Li2InGaSe4 [I-4] was studied in r²SCAN, where its volume per atom equals 25 A^3/atom. Nb5VCN5 [P3m1] was studied in HSE (remark: doubtful: it includes the strain energy of another functional's geometry), where its formation energy per atom equals -1.1 eV per atom. ordered Mg₀.₅Zn₁.₅Cu [P6/mmm] was studied in GGA-PBEsol, where its electronic DOS in a window of about ±0.2 eV centered on the Fermi energy equals 0.271 states/eV per atom, its orientationally averaged unscreened plasma frequency equals 6.765 eV, its intraband plasma frequency ωp (E ∥ ab) equals 6.115 eV, its unscreened plasma frequency along c equals 7.905 eV, its directionally averaged resistivity–mean free path product equals 11.09 10⁻¹⁶ Ω m² and its product of resistivity and electron mean free path in the ab plane equals 12.91 10⁻¹⁶ Ω m². LiZnN [R3m] was studied in PET-OMat-S (machine-learned potential) (remark: without LO-TO splitting), where its highest optical phonon frequency at Γ equals 1943 cm-1. Al₂BInP₄ [Amm2] was studied in PET-MAD-S 1.6 (machine-learned potential), where its formation energy per atom equals -0.3 eV per atom. CuSn2GaO4 [C2/m] (+3% uniaxial strain along [001], other dimensions held) was studied in HSE, where its frequency of the lowest Γ-point optical mode (negative values denote imaginary frequencies) equals 67.46 cm-1. CHf₃N₃Nb [P4/mmm] was studied in MACE-MPA-0 (machine-learned potential) (remark: without LO-TO splitting), where its highest optical phonon frequency at Γ equals 522 cm-1. Within mBEEF, GaAl2N3 [P3m1] (at 4.5 GPa) is found to have a volume per atom of 10 A^3/atom. O₆RuScSr₂ [Fm3̄m] (on the lattice of Ba2ScRuO6) was studied in rSCAN, where its magnetic moment per atom equals 0.3 μB per atom. Within GGA-PBEsol, InMg₄NbO₈ [F4̄3m] is found to have a C44 of 80.85 GPa, a Hill-averaged Poisson ratio of 0.306, a longitudinal wave speed cL in a polycrystal of 6.910 km/s, a polycrystalline shear wave velocity of 3.654 km/s and a Debye temperature from elastic constants of 540.0 K. Within HSE, CaPt₂Y [P4/mmm] (-0.75% uniaxial strain along [001]) is found to have a calculated band gap of 0.0 eV. Pb₃SeSn₂Te₄ [I4mm] (+2.4% uniaxial strain along [100]) was studied in GGA-PBEsol, where its E(ε) − E(0) equals 2.508 meV atom⁻¹ and its tension-positive uniaxial stress equals 1.028 GPa. Ir₄P₄STe₃ [R3] (+3% biaxial strain in the (0001) plane, other dimensions held) was studied in r²SCAN, where its E(ε) − E(0) equals 35.23 meV atom⁻¹ and its average of the two in-plane principal stresses (tension taken as positive) equals 9.785 GPa. Cl₆CsIn₂K [R3] was studied in HSE (remark: doubtful: it includes the strain energy of another functional's geometry), where its E_mix (ref. KInCl₃ and CsInCl₃, both R3) equals 5.761 meV atom⁻¹. Within r2SCAN+SOC, Cu2Ag2Al [I4/mmm] is found to have a formation energy per atom of -0.1 eV per atom. Ag2Sc2S3Se [C2] (+2% biaxial strain in the (001) plane) was studied in GGA-PBEsol, where its volume per atom equals 24 A^3/atom. Within HSE, Cd₂O₄Sn [Pbam] (-1.2% biaxial strain in the (100) plane) is found to have a frequency of the lowest Γ-point optical mode (negative values denote imaginary frequencies) of 77.39 cm-1. Within r2SCANh+SOC, CdHg₂S₅SeZn₃ [Cm] is found to have a calculated band gap of 1.4 eV. Within MACE-MPA-0 (machine-learned potential), AsCa₂Mg₂P₃Sr₂ [Cm] (+2.25% shear strain between [001] and [010]) is found to have an E(ε) − E(0) of 1.495 meV atom⁻¹ and a shearing stress (τ) of 0.849 GPa. Mo₃Ta₅ [Cmmm] was studied in HSE, where its calculated band gap equals 0.0 eV. CdMg₅O₆ [P6̄m2] (on the lattice of Mg5ZnO6) was studied in GGA-PBEsol, where its strong-absorption onset (α = 10 μm⁻¹) equals 4.573 eV, its optical reflectance for 589 nm light equals 9.993 %, its refractive index at 589 nm equals 1.915, its imaginary refractive index (589 nm) equals 0.118, its refractive index at 193 nm equals 1.954 and its imaginary refractive index (193 nm) equals 0.438. Within rev-vdW-DF2, In2SnSTe2 [P3m1] is found to have a volume per atom of 30 A^3/atom. Heusler Co₂FeSn was studied in HSE (remark: without LO-TO splitting), where its highest optical phonon frequency at Γ equals 226 cm-1. Br₃Cl₃Ge₂Sr [Cm] was studied in PET-MAD-S 1.6 (machine-learned potential) (remark: doubtful: it includes the strain energy of another functional's geometry), where its E_mix (ref. SrGe₂Br₆ and SrGe₂Cl₆, both C2/m) equals 3.318 meV atom⁻¹. Z-phase CrNTa [P4/nmm] was studied in LDA, where its volume per atom equals 11 A^3/atom. Within rVV10, Ge3O4 [P21/c] is found to have a frequency of the lowest Γ-point optical mode (negative values denote imaginary frequencies) of 95.93 cm-1. Cd₂Ti [P4/nmm] (on the lattice of TiAg2) was studied in LDA (VWN), where its electronic DOS in a window of about ±0.2 eV centered on the Fermi energy equals 0.661 states/eV per atom. Within GGA-PBEsol, Mg2GaSn [I4/mmm] is found to have a bulk resistivity at room temperature of 10 μΩ·cm. AgGa₃ [P4/mmm] was studied in GGA-PBEsol (remark: without LO-TO splitting), where its highest optical phonon frequency at Γ equals 161 cm-1. Within OFR2, Cl₄CsK₂Tl [P2/m] (+2.4% biaxial strain in the (001) plane, other dimensions held) is found to have a calculated smallest valence-to-conduction band gap at the same k-point of 4.185 eV. Within HISS+SOC, AgCu₂Zn₃ [P4/mmm] (remark: doubtful: it relaxed to a cell whose proportions differ from the given one's by over 8%) is found to have a calculated band gap of 0.0 eV. Within r²SCAN, MgRh₂Si [Fm3̄m] is found to have a volume per atom of 13 A^3/atom.